At the r²SCAN level, Y-doped m-HfO2 (P21/c), 6.25 cat% Y, with 1.56% compensating O vacancies (epitaxial constraint: polar phase (111), biaxial strain +1%, orientation of lowest energy for this phase, 1 SQS, Hf30Y2O63) (remark: not checked against measurements) shows a shortest pseudocubic lattice parameter of 4.949 Å, a bpc (apc ≤ bpc ≤ cpc) of 5.106 Å and a pseudocubic long-axis length of 5.301 Å.
At the r²SCAN level, non-polar orthorhombic (Pbcn) Hf0.5Zr0.5O2 with Nb on 6.25% of the cation sites and N on 3.12% of the anion sites (stress-free, one quasi-random Hf15Zr15Nb2O62N2 cell) (remark: not checked against measurements) shows a shortest pseudocubic lattice parameter of 4.938 Å, a bpc (apc ≤ bpc ≤ cpc) of 5.217 Å and a pseudocubic long-axis length of 5.732 Å.
At the LDA level, the tetragonal (P42/nmc) phase of ZrO2 doped with Gd on 12.5% of cation sites, with 3.12% of the O sites vacant for charge compensation (epitaxial constraint: polar phase (001), biaxial strain 0%, orientation of lowest energy for this phase, 1 SQS, Zr28Gd4O62) (remark: not checked against measurements) shows a shortest pseudocubic lattice parameter of 5.064 Å, a bpc (apc ≤ bpc ≤ cpc) of 5.067 Å and a pseudocubic long-axis length of 5.228 Å.
At the r²SCAN level, Lu-doped m-HfO2 (P21/c), 6.25 cat% Lu, with 1.56% compensating O vacancies (epitaxial constraint: polar phase (001), biaxial strain 0%, orientation of lowest energy for this phase, 1 SQS, Hf30Lu2O63) (remark: not checked against measurements) shows a shortest pseudocubic lattice parameter of 5.041 Å, a bpc (apc ≤ bpc ≤ cpc) of 5.255 Å and a pseudocubic long-axis length of 5.291 Å.
According to PBEsol, Hf0.5Zr0.5O2 with the monoclinic P21/c crystal structure (epitaxial constraint: polar phase (011), biaxial strain -2%, orientation of lowest energy for this phase, 1 SQS, Hf16Zr16O64) (remark: not checked against measurements) has a shortest pseudocubic lattice parameter of 5.131 Å, a bpc (apc ≤ bpc ≤ cpc) of 5.137 Å and a pseudocubic long-axis length of 5.380 Å.
According to LDA, cation-anion co-doped Hf0.5Zr0.5O2 (V on 6.25% of metal sites, N on 3.12% of anion sites) in the antipolar orthorhombic Pbca phase (fully relaxed, single Hf15Zr15V2O62N2 SQS) (remark: not checked against measurements) has a shortest pseudocubic lattice parameter of 4.948 Å, a bpc (apc ≤ bpc ≤ cpc) of 5.002 Å and a pseudocubic long-axis length of 5.176 Å.
At the PBEsol level, the tetragonal (P42/nmc) phase of Hf0.5Zr0.5O2 doped with Lu on 6.25% of cation sites, with 1.56% of the O sites vacant for charge compensation (fully relaxed, single Hf15Zr15Lu2O63 SQS) (remark: not checked against measurements) shows a shortest pseudocubic lattice parameter of 5.068 Å, a bpc (apc ≤ bpc ≤ cpc) of 5.073 Å and a pseudocubic long-axis length of 5.150 Å.
According to r²SCAN, HfO2 with the monoclinic P21/c crystal structure (lattice-matched to the polar phase's (111) plane under -3% biaxial strain, in its own preferred orientation by energy) (remark: not checked against measurements; the monoclinic phase is strongly distorted) has a shortest pseudocubic lattice parameter of 5.017 Å, a bpc (apc ≤ bpc ≤ cpc) of 5.140 Å and a pseudocubic long-axis length of 5.344 Å.
At the r2SCAN+rVV10 level, the tetragonal (P42/nmc) phase of ZrO2 doped with Ca on 6.25% of cation sites, with 3.12% of the O sites vacant for charge compensation (fully relaxed, single Zr30Ca2O62 SQS) (remark: not checked against measurements) shows a shortest pseudocubic lattice parameter of 5.107 Å, a bpc (apc ≤ bpc ≤ cpc) of 5.112 Å and a pseudocubic long-axis length of 5.171 Å.
According to LDA, aluminum and tungsten co-doped tetragonal-phase ZrO2 (P42/nmc), at 12.5% and 6.25% of cation sites, respectively (fully relaxed, single Zr26Al4W2O64 SQS) (remark: not checked against measurements; the tetragonal cell is distorted, and is tetragonal only on average) has a shortest pseudocubic lattice parameter of 4.995 Å, a bpc (apc ≤ bpc ≤ cpc) of 5.006 Å and a pseudocubic long-axis length of 5.145 Å.
According to LDA, the tetragonal (P42/nmc) phase of Hf0.5Zr0.5O2 doped with Y on 18.8% of cation sites, with 4.69% of the O sites vacant for charge compensation (fully relaxed, single Hf13Zr13Y6O61 SQS) (remark: the tetragonal cell is distorted, and is tetragonal only on average; nearer to cubic than to tetragonal) has a shortest pseudocubic lattice parameter of 5.072 Å, a bpc (apc ≤ bpc ≤ cpc) of 5.080 Å and a pseudocubic long-axis length of 5.080 Å.
According to LDA, t-phase (P42/nmc) ZrO2 with an uncompensated O-vacancy concentration of 1.56% of O sites (lattice-matched to the (111) plane of the polar phase at +2% biaxial strain, in its own lowest-energy orientation, Zr32O63 supercell) (remark: not checked against measurements) has a shortest pseudocubic lattice parameter of 5.066 Å, a bpc (apc ≤ bpc ≤ cpc) of 5.066 Å and a pseudocubic long-axis length of 5.163 Å.
According to r2SCAN+rVV10, orthorhombic antipolar ZrO2 (space group No. 61, Pbca) containing gadolinium on 6.25% of its cation sites and charge-balancing oxygen vacancies on 1.56% of its O sites (epitaxial constraint: polar phase (111), biaxial strain -2%, orientation of lowest energy for this phase, 1 SQS, Zr30Gd2O63) (remark: not checked against measurements) has a shortest pseudocubic lattice parameter of 5.021 Å, a bpc (apc ≤ bpc ≤ cpc) of 5.082 Å and a pseudocubic long-axis length of 5.236 Å.
At the r²SCAN level, monoclinic (P21/c) HfO2 with Al on 6.25% of the cation sites and F on 3.12% of the anion sites (stress-free, one quasi-random Hf30Al2O62F2 cell) (remark: not checked against measurements) shows a shortest pseudocubic lattice parameter of 5.104 Å, a bpc (apc ≤ bpc ≤ cpc) of 5.133 Å and a pseudocubic long-axis length of 5.310 Å.
According to r²SCAN, monoclinic (P21/c) HfO2 with Mn on 9.38% of the cation sites and compensating vacancies on 4.69% of the O sites (stress-free, one quasi-random Hf29Mn3O61 cell) (remark: not checked against measurements) has a shortest pseudocubic lattice parameter of 5.133 Å, a bpc (apc ≤ bpc ≤ cpc) of 5.143 Å and a pseudocubic long-axis length of 5.301 Å.
At the PBEsol level, centrosymmetric orthorhombic (Pbcn) Hf0.5Zr0.5O2 with Ce dopants on 3.12% of the metal sites (fully relaxed, single Zr16Hf15CeO64 SQS) shows a shortest pseudocubic lattice parameter of 4.968 Å, a bpc (apc ≤ bpc ≤ cpc) of 5.204 Å and a pseudocubic long-axis length of 5.687 Å.
According to LDA, N-doped monoclinic ZrO2 (P21/c) with N on 3.12% of anion sites and charge-compensating vacancies on 1.56% of O sites (lattice-matched to the (001) plane of the polar phase at -2% biaxial strain, in its own lowest-energy orientation, Zr32O61N2 supercell) (remark: not checked against measurements) has a shortest pseudocubic lattice parameter of 4.920 Å, a bpc (apc ≤ bpc ≤ cpc) of 5.104 Å and a pseudocubic long-axis length of 5.340 Å.
At the LDA level, monoclinic (P21/c) Hf0.5Zr0.5O2 with Si on 3.12% of the cation sites and uncompensated vacancies on 1.56% of the O sites (stress-free, one quasi-random Zr16Hf15SiO63 cell) (remark: not checked against measurements) shows a shortest pseudocubic lattice parameter of 5.040 Å, a bpc (apc ≤ bpc ≤ cpc) of 5.142 Å and a pseudocubic long-axis length of 5.221 Å.
At the LDA level, the monoclinic P21/c phase of HfO2 with 1.56% of the O atoms removed for charge compensation and 6.25% of the cations replaced by Al, layer by layer, in adjacent cation planes normal to the b axis of the ferroelectric phase (supercell of Hf30Al2O63, σij = 0 for all components) (remark: not checked against measurements) shows a shortest pseudocubic lattice parameter of 5.035 Å, a bpc (apc ≤ bpc ≤ cpc) of 5.108 Å and a pseudocubic long-axis length of 5.220 Å.
According to r²SCAN, monoclinic (P21/c) Hf0.5Zr0.5O2 with Ge on 6.25% of the cation sites (clamped to the polar phase's (111) plane at +3% biaxial strain, in its own lowest orientation, one quasi-random Hf15Zr15Ge2O64 cell) (remark: not checked against measurements) has a shortest pseudocubic lattice parameter of 4.989 Å, a bpc (apc ≤ bpc ≤ cpc) of 5.201 Å and a pseudocubic long-axis length of 5.308 Å.
According to LDA, Ba-doped m-Hf0.5Zr0.5O2 (P21/c), 6.25 cat% Ba, with 3.12% compensating O vacancies (epitaxial constraint: polar phase (001), biaxial strain +2%, orientation of lowest energy for this phase, 1 SQS, Hf15Zr15Ba2O62) (remark: not checked against measurements) has a shortest pseudocubic lattice parameter of 5.092 Å, a bpc (apc ≤ bpc ≤ cpc) of 5.107 Å and a pseudocubic long-axis length of 5.345 Å.
According to PBEsol, monoclinic (P21/c) ZrO2 with Nb on 3.12% of cation sites and N on 1.56% of anion sites (fully relaxed, single Zr31NbO63N SQS) (remark: not checked against measurements) has a shortest pseudocubic lattice parameter of 5.123 Å, a bpc (apc ≤ bpc ≤ cpc) of 5.203 Å and a pseudocubic long-axis length of 5.297 Å.
At the r2SCAN+rVV10 level, monoclinic (P21/c) HfO2 with Si on 6.25% of the cation sites (clamped to the polar phase's (001) plane at +1% biaxial strain, in its own lowest orientation, one quasi-random Hf30Si2O64 cell) (remark: not checked against measurements) shows a shortest pseudocubic lattice parameter of 5.037 Å, a bpc (apc ≤ bpc ≤ cpc) of 5.127 Å and a pseudocubic long-axis length of 5.323 Å.
At the PBEsol level, antipolar orthorhombic (Pbca) ZrO2 (clamped to the polar phase's (001) plane at +3% biaxial strain, in its own lowest orientation) (remark: not checked against measurements) shows a shortest pseudocubic lattice parameter of 4.894 Å, a bpc (apc ≤ bpc ≤ cpc) of 5.202 Å and a pseudocubic long-axis length of 5.415 Å.